Task: estimate the r²SCAN+rVV10 result for Nb2Te (space group C2/m).
Answer: K0 117 GPa

Task: estimate the hybrid DFT (HSE06) result for Cd6SnO8 (space group Fm-3m).
Answer: computed smallest valence-to-conduction band separation at the same k-point 1.44 eV

Q: What does r²SCAN+U give for Cu8MgMn7O16 (space group P-1)?
A: The ρ_calc is 5.32 g cm⁻³, the energy above the convex hull of competing phases is 8 meV/atom and the total density of states (TDOS) at EF is 0.18 per eV per atom.

Task: estimate the r²SCAN+rVV10 result for Ca2Si5N8 (space group Cc).
Answer: ρ_calc 3.08 g cm⁻³, energy above the convex hull of competing phases -32 meV/atom and cohesive energy 5.92 eV/atom

Q: What does hybrid DFT (HSE06) give for AgCd2AlTe4 (space group I-42m)?
A: The cell volume per atom is 33.0 Å³ per atom.

Q: What does DFT (r2SCAN) give for CdGeO3 (space group C2/c)?
A: The r2SCAN-calculated ε_inf is 3.73.

Task: estimate the DFT (r2SCAN) result for the (210) UPtZn surface (space group Pnma).
Answer: E_vac − EF 3.48 eV

Task: estimate the DFT (r2SCAN) result for a neutral vacant oxygen site in spinel Ni3O4.
Answer: change in net magnetic moment per vacancy 0.00 μB

Q: What does r²SCAN+rVV10 give for MnGaF5 (space group C2/c)?
A: The K0 is 84 GPa.

Q: What does hybrid DFT (HSE06) give for Rb3PdNb4(PO4)8 (space group P1)?
A: The computed VBM–CBM gap is 2.38 eV.

As measured, FePd3 (Pm-3m) has an ordered moment of 3.1 μB (ordered, for Fe) and a saturation moment per atom of 1 μB (Cu3Au type, approximate value).
Task: estimate the DFT (r2SCAN) result for L12 FePd3 (space group Pm-3m).
Answer: site magnetic moment (max.) 3.57 μB, μ0M 0.90 T, Fermi-level spin polarization magnitude 48 % and energy change from FM to the most stable non-FM ordering 87 meV per magnetic atom

Q: What does r²SCAN+U+rVV10 give for fairfieldite (Ca2Mn(PO4)2·2H2O)?
A: The site magnetic moment (max.) is 4.26 μB, the μ0M is 0.00 T and the energy change from FM to the most stable non-FM ordering is -1 meV per magnetic atom.

Task: estimate the r²SCAN+rVV10 result for Sc8Te (space group P-62m).
Answer: elastic shear modulus 45 GPa and tensile modulus 108 GPa

Task: estimate the r²SCAN, against HSE06's band edges result for boron substituting for silicon in cubic perovskite SrSiO3.
Answer: energy of the defect's acceptor level (E_VBM = 0) 1.12 eV and deepest defect transition level, from the nearer of the VBM and CBM 1.12 eV

As measured, TiN (Fm-3m) has a density of 5.43 g/cm³ (face-centred cubic).
Task: estimate the r²SCANh result for rock-salt TiN.
Answer: ρ_calc 5.47 g cm⁻³ and energy above the convex hull of competing phases -58 meV/atom

Task: estimate the r²SCAN+rVV10 result for the (010) Y3Cu2Ga surface (space group Cmcm).
Answer: γ_surf 1.05 J/m²

Q: What does hybrid DFT (HSE06) give for AgSbTe (space group Pnma)?
A: The computed smallest valence-to-conduction band separation at the same k-point is 0.15 eV and the computed band gap including spin-orbit coupling is 0.00 eV.

Q: What does DFT (r2SCAN) give for Ca2CoRu3B4 (space group P-4m2)?
A: The net magnetic moment μ is 0.00 μB per atom.

Task: estimate the DFT (r2SCAN) result for Pd6PtZn2 (space group P42/mnm) (remark: the magnetic order is undecided).
Answer: site magnetic moment (max.) 0.11 μB, μ0M 0.06 T, Fermi-level spin polarization magnitude 40 % and energy change from FM to the most stable non-FM ordering 1 meV per magnetic atom

Task: estimate the DFT (r2SCAN) result for Fe5Ga (space group C2/m).
Answer: K0 164 GPa

Q: What does hybrid DFT (HSE06) give for NaV4O8 (space group Cm)?
A: The computed VBM–CBM gap is 1.31 eV.

Task: estimate the DFT (r2SCAN) result for Sc3As2Se (space group Immm).
Answer: elastic shear modulus 63 GPa and tensile modulus 152 GPa

Q: What does r²SCANh give for Zn8Sn15SiO40 (space group Cm)?
A: The ΔHf is -1.76 eV/atom.

Q: What does hybrid DFT (HSE06) give for Sn3WO6 (space group C2/c)?
A: The net magnetic moment μ is 0.00 μB per atom.

Task: estimate the the study of a defect in HSE06 (with r²SCAN's lattice and size correction) result for vanadium substituting for zinc in ZnMo2O7 (space group P21).
Answer: HSE06 donor ionization energy 1.54 eV, defect acceptor charge transition level (CTL) relative to EV from the HSE06 hybrid functional 4.81 eV and deepest defect transition level measured from the nearer of the VBM and CBM (HSE06) 1.98 eV

As measured, ZrO2 (phase not stated) has an electron affinity of 2.5 eV.
Q: What does band alignment in G0W0 (on r²SCAN's bands) give for the (111) fluorite ZrO2 surface?
A: The ionization energy (G0W0) is 8.12 eV and the E_vac − E_CBM (G0W0, most stable face) is 2.83 eV.

Task: estimate the r²SCAN+rVV10 result for the (001) Tl2HfSe3 surface (space group P21/m).
Answer: γ_surf 0.25 J/m²

Task: estimate the r²SCAN+U result for KFeMo2O8 (space group P-3m1).
Answer: ΔHf -1.98 eV/atom

Q: What does the study of doping limits (r²SCAN, against HSE06's band edges) give for Tl2SnO3 (space group Pnma)?
A: The n-type doping limit below the CBM is -0.05 eV and the E_pin(p-type) − E_VBM is -0.13 eV.

Task: estimate the r²SCAN+rVV10 result for TlInS2-III (gap: HSE06, wavelength: 589, thickness: 500).
Answer: computed Kane parameter Ep for the transition across the lowest direct bandgap 0.09 eV

Task: estimate the DFT (r2SCAN) result for TiMnFe4 (space group F-43m).
Answer: net magnetic moment μ 1.89 μB per atom

Q: What does DFT (r2SCAN) give for a neutral vacant hafnium site in Hf3Zn4Ga4 (space group Immm) (Hf-rich limit)?
A: The formation energy is 1.51 eV.